Simulation summary

| Compound | Symmetry | Case | Method | Remark | Defect formation energy of dissolved Sc, chemical potentials fixed by bulk Sc and bulk Ti [eV] |
|---|---|---|---|---|---|
| titanium trialuminide | #139 | Sc$_\text{Ti}$ center | RPBE on r2SCAN geometries | not checked against measurements | 0.31 |